Calculations on V_Sc^0 (site 1 of 3) in YSc5N6 [#10] (24-atom cell) with PW91 (remark: doubtful: the moment doesn't fit the electron count, so bands are partly filled on this k-mesh) yield a total spin moment ms of the cell of 0.626 Bohr magnetons and a largest local spin magnetic moment μ_spin of 0.104 Bohr magnetons.

Calculations on the (010) surface plane of RuIrGe2 [#31] (17.6 Å film) with PET-MAD-S 1.6 (machine-learned potential) yield a surface energy per unit area of 2.23 J m-2.